Calculated properties

According to HSE06 with spin–orbit coupling, holes in Ba3Te2S in P-3m1 has a highest power factor over relaxation time (with a coefficient of at least 100 microvolt per K, 600 K) of 10 ×10¹⁰ W/(m K² s).